Calculated properties

Calculations on gaseous MoCl5(NiPr2)⁺ (doublet, rearranged, cation of: pentachloro(diisopropylamido)molybdenum) with ωB97X-D3(BJ) (remark: the ion is at best metastable) yield a Hirshfeld charge on Mo of 0.67 e, a lowest Cl Hirshfeld atomic charge of -0.12 e, a most positive stockholder (Hirshfeld) charge of any Cl atom of 0.21 e, an unpaired spin population on molybdenum from Hirshfeld analysis of 0.76, a lowest Hirshfeld spin population among the chlorine atoms of -0.01 and a highest Hirshfeld spin population among the chlorine atoms of 0.10.